First-principles data

[PBEsol] w-AlN:Sc with Sc at 8.33% of cation sites, film orientation (0001), biaxial strain +2%, one Al₄₄Sc₄N₄₈ SQS, switching path: uniform, via layered hexagonal: spontaneous polarisation along c, taken as half the switched charge = 117.3 μC/cm²
[RPBE on rescaled r²SCAN geometries] Ti-Al compound TiAl (P4/mmm), unsupported nanowire of diameter 0.85 nm with its axis along [100], made, indices of the four-atom cell, 14 atoms per repeat, as Al7Ti7 (remark: this method missed its lab check on elements' work functions): work function = 3.61 eV